First-principles data

hexagonal Zn2Sn3O8 (P63mc), -2% biaxial strain in the (0001) plane | PBEsol | lattice parameter along the a axis: 6.143 Å | unit-cell parameter c: 9.521 Å | theoretical density: 6.563 g/cm^3 | nearest-neighbor distance averaged over all atoms: 2.015 Å | distance from oxygen to the closest atom in its first coordination shell: 1.976 Å | first-shell O bond distance (max.): 2.246 Å
orthorhombic KScPb2O6 (Amm2) | r²SCAN | lattice parameter along the a axis: 8.438 Å | b lattice parameter: 5.889 Å | unit-cell parameter c: 6.151 Å | theoretical density: 6.459 g/cm^3 | nearest-neighbor distance averaged over all atoms: 2.169 Å | distance from lead to the closest atom in its first coordination shell: 2.106 Å